Task: estimate the harmonic transition-state theory on r²SCAN+rVV10//rev-vdW-DF2 result for Mo(NH)(CO)2_ads → Mo(NH)(CO)_ads + CO_ads on Mo2N(001) (β phase, Mo/N surface termination) (remark: the same calculation in rev-vdW-DF2 missed its lab check on barriers).
Answer: log10 of the forward rate constant in s⁻¹ (200 °C) 6.3, log10 of the forward rate constant in s⁻¹ (300 °C) 7.3, log10 of the forward rate constant in s⁻¹ (400 °C) 8.1 and log10 of the backward rate constant in s⁻¹ (300 °C, per site at unit coverages) 7.5

Q: What does DFT-r2SCAN give for RhAl(110)/SiO2(0001) coincidence interface (α-quartz, O-terminated), S on Rh site (solute at an Rh site, 0.7 Å from the interface plane, 1.25 nm² of interface per solute atom, matching 10:6 surface unit cells, rotated 0°, SiO2 at 0.9% and -1.1% strain) (remark: not checked against measurements; an idealized interface, with no sites tried inside the SiO2; the partner has distorted; the solute relaxes over 1 Å off that site)?
A: The segregation energy from a substitutional site in bulk RhAl (negative if bound) is -4.48 eV.

Q: What does PBE0-D3(BJ)//ωB97X-D3(BJ) give for the gas-phase ion-pair formation e⁻ + IrCp(C4H6) → IrCp⁻ + 1,3-C4H6⁺ + e⁻ (ligand: butadiene) (remark: not checked against measurements)?
A: The thermochemical threshold energy at 0 K is 12.37 eV.

Task: estimate the ωB97M-V/SMD//B3LYP-D4 result for the first intermediate in the aqueous cleavage of the Si-O bond of Si(OH)3-OPO(OH)2 (a cluster model of phosphosilicate glass) by acid hydrolysis with H3O⁺ (3 further explicit waters, etchant at 1 mol/L, associative path; at this point: adduct).
Answer: Si-O Wiberg bond order (bond to the leaving group) 0.55, intrinsic atomic orbital charge on the central Si 1.90 e and intrinsic atomic orbital charge on the leaving O -0.97 e

Q: What does DFT-r2SCAN give for InGaZnO4 (R3m) with Ge on 11.1% of the In sites (1.4×10²¹ cm⁻³) (crystal with Ga and Zn in separate layers, periodic array of neutral dopants, at the undoped r2SCAN lattice, no spin-orbit coupling) (remark: not checked against measurements)?
A: The band velocity relative to the undoped band's (corrected for the array's band folding, at the Fermi surface) is 0.99, the spectral weight kept by the unfolded band (at the Fermi surface) is 95 %, the share of the band on Ge (at the Fermi surface) is 3.9 % and the share of the band on the replaced atom before doping (at the Fermi surface) is 3.0 %.

Q: What does DFT-PBEsol give for an uncharged 180° domain wall in an NbOI2-type monolayer of NbOBr2 (at +2% strain along the metal-oxygen chain axis with the other axis held, started within a pair of chains, two walls per 2 cells) (remark: not checked against measurements; the wall may be at a saddle, and functionals differ widely)?
A: The wall energy (negative if stripes are preferred) is 1.58 meV/Å and the peak polar displacement between the walls as a share of the uniform layer's is 0.98.

Task: estimate the transition-state theory on optB88-vdW//r²SCAN+rVV10 result for the reaction N-H* + Hf(MeCp)2Me2 → N-Hf(MeCp)Me2* + MeCpH (Hf(MeCp)2Me2 = dimethylbis(methylcyclopentadienyl)hafnium) on AlN(0001) fully covered by NH2 and NH3 in a 3:1 ratio, one per top Al site (1.00 nm² surface unit cell, gas-phase pressure of 10 Pa) (remark: r2SCAN+rVV10 missed its lab check on sticking probabilities; a higher saddle may lie on the way; a lower path may exist; crowded by its periodic images; the polar slab has an unscreened field; with estimated vibrations).
Answer: log10 of the net rate per site in s⁻¹, ignoring competing reactions (150 °C) -21.0, log10 of the net rate per site in s⁻¹, ignoring competing reactions (250 °C) -17.4, log10 of the net rate per site in s⁻¹, ignoring competing reactions (350 °C) -15.0 and log10 of the net rate per site in s⁻¹, ignoring competing reactions (450 °C) -13.1

Q: What does ωB97M-V/SMD//B3LYP-D4 with no outer waters give for Bi(H2O2)(OH)(H2O)4²⁺ (aq) (distorted pentagonal pyramidal, singlet, ligand bound by 1 OH, protonated at O and coordinated O; ligand, in any protonation state: peroxide)?
A: The intrinsic atomic orbital charge on Bi is 1.84 e, the intrinsic atomic orbital charge on the H2O2 ligand is 0.02 e, the mean intrinsic atomic orbital charge per water ligand is 0.15 e, the intrinsic atomic orbital charge on the hydroxide ligand is -0.47 e and the intrinsic atomic orbital charge on the most positive H is 0.437 e.

Task: estimate the DFT-r2SCAN result for an O atom (bonded to 1 In and 3 Zn; 3.33 Å from the defect) at an O vacancy (charge 0; the missing O was bonded to 1 In, 1 Ga and 1 Zn; nearest metals In at 1.9 Å, Zn at 2.0 Å, Ga at 2.0 Å, Zn at 3.2 Å and Zn at 3.3 Å) in amorphous In-Ga-Zn oxide (In:Ga:Zn = 1:1:4) (remark: such values missed their lab check; a learned potential made the glass; it may ionize in a larger cell).
Answer: quadrupole coupling C_Q of ¹⁷O -2.14 MHz and field-gradient asymmetry η 0.76

Task: estimate the r²SCAN+rVV10 result for TDMAH adsorbed on clean Al(111) (adsorbed as the whole molecule, 0.91 per square nanometre).
Answer: deformation energy of the surface 0.57 eV, deformation energy of the adsorbate 2.96 eV, interaction energy of the deformed adsorbate and surface -5.30 eV and nonlocal dispersion term of the adsorption energy -0.88 eV

Q: What does r²SCAN on HSE06 geometries give for the point defect W(Hf) in monoclinic hafnium oxide (P21/c, monoclinic) (charge -1, spin 3/2, about C1 symmetry, nucleus: O with 2 Hf at 2.03 to 2.11 Å and 1 W at 2.11 Å, 2.11 Å from the atom with the most spin) (remark: in a test radical the isotropic part was over 25% off the all-electron value)?
A: The isotropic ¹⁷O hyperfine coupling a is -1.16 MHz and the axial ¹⁷O hyperfine coupling b (A∥ = a + 2b) is 1.16 MHz.

Task: estimate the r²SCAN molecular dynamics result for one impact of a neutral 15 eV Ar atom on bare Si(100), with buckled dimers (p(2×2)) (incident along the normal, on a line that passes 1.79 Å from Si at the top and 0.84 Å from Si 1.4 Å below the top, slab at 0 K, depths below the host's highest atom, negative above it) (remark: one trajectory, not a mean).
Answer: distance from the projectile to its nearest atom (at 1.3 fs) 3.79 Å, distance from the projectile to its nearest atom (at 8.9 fs) 3.23 Å, distance from the projectile to its nearest atom (at 16.6 fs) 2.73 Å, distance from the projectile to its nearest atom (at 24.5 fs) 2.34 Å, distance from the projectile to its nearest atom (at 33 fs) 2.18 Å and distance from the projectile to its nearest atom (at 42.6 fs) 2.00 Å

Task: estimate the scalar-relativistic r²SCAN result for an isolated pair of neutral Mg and Kr atoms (lowest electronic state found, the interaction energy over the bare nuclei's repulsion) (remark: not checked against measurements).
Answer: screening function (0.5 Å apart) 0.0729, screening function (0.6 Å apart) 0.0511, screening function (0.7 Å apart) 0.0352, screening function (0.8 Å apart) 0.0250, screening function (0.9 Å apart) 0.0185 and screening function (1 Å apart) 0.0142

Q: What does DFT-r2SCAN give for GaAs (gallium arsenide) (F-43m, cubic) (constant hydrostatic P = 8 GPa, tension ∥ [100], other σij relaxed, σ and ε referenced to the state under P alone)?
A: The strain enthalpy (at 15% tensile strain) is 146.1 meV/atom, the strain enthalpy (at 17.5% tensile strain) is 199.1 meV/atom, the strain enthalpy (at 20% tensile strain) is 259.1 meV/atom, the strain enthalpy (at 22.5% tensile strain) is 324.9 meV/atom and the strain enthalpy (at 25% tensile strain) is 394.3 meV/atom.

Task: estimate the RPBE on r²SCAN geometries result for ruthenium diffusing by the vacancy mechanism in WSi2 (tungsten disilicide) (I4/mmm, tetragonal) (substitutional on the W site, paired with V_W) (remark: not checked against measurements; may not be converged with the cell's size).
Answer: solute-vacancy binding energy (positive if they attract) 0.23 eV

Q: What does ωB97M-V/SMD//B3LYP-D4 with no outer waters and a literature proton hydration energy give for the solution-phase equilibrium [Ta(OH)4(H2O)2]⁺ ⇄ [TaO(OH)3(H2O)2] + H⁺ (solvent: water) (remark: this method missed its lab check; the method's mean absolute error on like measurements is 4.1 log units)?
A: The pKa at 25 °C is 1.6 and the standard Gibbs energy of reaction at 25 °C is 9.4 kJ/mol.

Q: What does r²SCAN+rVV10 give for an unsupported (111) nanosheet comprising 5 cationic layers of orthorhombic Pca21-ZrO2 (clean slab at +3% equibiaxial strain, polar axis along [001]) (remark: not checked against measurements)?
A: The spacing between cation layers 1 and 2 (counted from the polarization's positive face) is 2.828 Å, the spacing between cation layers 2 and 3 (counted from the polarization's positive face) is 2.882 Å, the spacing between cation layers 3 and 4 (counted from the polarization's positive face) is 2.862 Å and the spacing between cation layers 4 and 5 (counted from the polarization's positive face) is 2.831 Å.

Q: What does r²SCAN-D4//ωB97X-D3(BJ) give for the gas-phase dissociative ionization e⁻ + Sn(dmamp)2 → Sn(dmamp) + dmamp⁺ (rearranged) + 2 e⁻ (dmamp: 1-dimethylamino-2-methyl-2-propoxo) (remark: not checked against measurements)?
A: The thermochemical threshold energy at 0 K is 8.68 eV.

Q: What does DFT-r2SCAN give for an O atom (bonded to 1 In and 3 Zn; 3.77 Å from the defect) at an O vacancy (charge 0; the missing O was bonded to 1 In and 3 Zn; nearest metals In at 1.9 Å, Zn at 2.0 Å, Zn at 2.5 Å, Zn at 2.6 Å and Zn at 3.3 Å) in amorphous oxide of In and Zn in the atomic ratio 1:2 (remark: such values missed their lab check; a learned potential made the glass; the structure isn't a minimum in HSE06; includes a lasting rearrangement of the glass)?
A: The quadrupole coupling C_Q of ¹⁷O is 2.34 MHz and the field-gradient asymmetry η is 0.51.

Q: What does r²SCAN+rVV10 give for the reaction Si-N + H2O → Si-OH + H-N of one molecule with one Si-N bond in Hf2Si2O5N2 (amorphous) (for a single 1.69 Å bond selected for its low transition-state energy, attacked Si coordinated by 3 O and 1 N, leaving N by 1 Si and 3 Hf at 95°, 97° and 138° to that bond) (remark: this method missed its lab check on reaction energies; a learned potential made the glass; other bonds change too; the search is unsure in glasses with a metal; the attacked bond doesn't fully break)?
A: The reaction energy (from the free gas and the empty glass, negative if favourable) is -0.70 eV.

Task: estimate the rev-vdW-DF2 on r²SCAN+rVV10 geometries result for one Al atom on free-standing monolayer 1H-MoS2 with two neighbouring empty S columns (remark: not checked against measurements; leaving the opening costs more).
Answer: barrier to pass through the sheet from its deepest site 1.19 eV

Q: What does DFT-r2SCAN give for an O atom (bonded to 1 Ga and 2 Zn; 2.69 Å from the defect) at interstitial H (charge +1; as a hydroxyl; nearest metals Zn at 2.5 Å, Ga at 2.7 Å, In at 2.8 Å, Zn at 2.9 Å and Zn at 3.0 Å) in low-density non-crystalline InGaZnO4 (mass density 5.53 g/cm³) (remark: not checked against measurements; a learned potential made the glass; without the cell's charged background, about 0.2 eV higher per unit of positive charge; with the core hole its sign may differ)?
A: The initial-state O 1s binding-energy shift (relative to its element's mean in the defect-free film) is -0.08 eV and the initial-state O 1s binding-energy shift (relative to the same atom without the defect) is 0.13 eV.

Task: estimate the HSE06-D3(BJ)//r²SCAN+rVV10 result for the reaction O-H* + SiHCl3 → O-SiHCl2* + HCl on a-Si2N2O with NH2, OH and NH surface densities of 1.7, 3.4 and 3.4 nm⁻² (1.18 nm² periodic slab model) (remark: not checked against measurements; its edge-sharing tetrahedra may be unusually reactive; one patch of a glass that a learned potential made; the slab has a lower form).
Answer: reaction energy (from the separated reactants to the separated products) -0.67 eV

Q: What does CCSD(T)//ωB97X-D3(BJ) give for the gas-phase dissociative electron attachment e⁻ + BCl3(PH3) → BCl3⁻ + PH3 (remark: not checked against measurements)?
A: The thermochemical threshold energy at 0 K is -0.29 eV.

Task: estimate the LAK ΔSCF on r²SCAN geometries result for a Ga atom (neighbours O at 1.84, 1.85, 1.86, 2.08 and 2.11 Å; nearest metal Zn at 2.87 Å; 2.54 Å from the defect) at interstitial H (charge +1; as a hydroxyl; nearest metals Zn at 2.5 Å, Ga at 2.5 Å, In at 2.6 Å, Ga at 2.7 Å and In at 2.8 Å) in amorphous InGaZnO_x (In/Ga/Zn molar ratio 2/1/1) (remark: not checked against measurements; a learned potential made the glass; without the cell's charged background, about 0.2 eV higher per unit of positive charge).
Answer: core-level Ga 2p binding-energy shift (relative to its element's mean in the defect-free film) 0.15 eV

Q: What does r²SCAN+rVV10 give for MoF6 on unpassivated RuO2(110) (coverage 0.85 per nm², reacted: split into MoOF4 (with O from the surface, on Ru) and 2 × F (on Ru), 2 Mo-F bonds opened) (remark: this method missed its lab check; the slab's magnetism is unchecked; the slab's magnetism is probably much exaggerated; other products may be lower)?
A: The reactive adsorption energy from the gas (negative if exothermic) is -2.41 eV.

Task: estimate the HSE06 ΔSCF on r²SCAN geometries result for the N(O)–P(Si) complex in quartz (silica) (P3221, trigonal) (charge 0, atom: P with 1 N at 1.52 Å and 3 O at 1.57 to 1.58 Å, part of the defect) (remark: such values missed their lab check, which had only other elements).
Answer: core-level P 2p binding-energy shift (relative to P on Si's site at charge +1) -2.72 eV

Task: estimate the rev-vdW-DF2 result for SiH2SiH2* on the Ni-terminated δ-Ni2Si(100) surface (axes b < a < c).
Answer: shortest bond from adsorbate Si to surface Ni 2.31 Å, shortest bond from adsorbate Si to surface Si 2.86 Å, shortest bond from adsorbate H to surface Ni 1.62 Å, longest Si-H bond length within the adsorbate 1.68 Å and Si-Si bond length within the adsorbate 2.37 Å

Task: estimate the ωB97X-D3(BJ) result for the reactant complex of the gas-phase abstraction RhH(CO)4 + OH → Rh(CO)4 + H2O (doublet).
Answer: entropy at 298 K and 1 bar relative to the separated reactants -107.2 J/(mol K), Rh-O distance (additional bond between the two reactants) 2.40 Å, Rh-O Mayer bond order (additional bond between the two reactants) 0.47, total Hirshfeld charge on the first reactant's atoms 0.31 e and net spin population on the first reactant's atoms 0.56

Task: estimate the rev-vdW-DF2 result for H2O* + Br* → HBr* + OH* on the Si-terminated (10-11) surface of hexagonal MoSi2 (remark: this method missed its lab check; the surface itself rearranges).
Answer: activation barrier from the separately adsorbed reactants 0.54 eV

Q: What does HSE06 ΔSCF on r²SCAN geometries give for the metal atom (of those within 4 Å) whose 1s level changes most at an O vacancy (charge +2) in amorphous InGaZnO_x (In/Ga/Zn molar ratio 3/1/1) (remark: not checked against measurements; a learned potential made the glass; some sites include a lasting rearrangement of the glass)?
A: The scatter (1σ) of the core-level Zn 2p binding-energy shift (over 5 sites where that is Zn) is 0.25 eV.

Q: What does PBE0-D3(BJ) give for gaseous BHMe2?
A: The B-H distance (centre to ligand) is 1.204 Å, the B-C distance (centre to ligand) is 1.557 Å, the intrinsic atomic orbital charge on the central B is 0.25 e and the Bader charge on the central B is 1.98 e.